interstitial F near the interface of amorphous HfO2 on amorphous InGaZn4O7, 3.3 Å into the amorphous InGaZn4O7 from interface 1, bonded to 1 In + 1 Zn at charge -1 | TASK (remark: one site in one model; shallow levels aren't counted; includes a wider rearrangement of the stack) | equilibrium charge state over the entire bandgap of amorphous InGaZn4O7: -1 e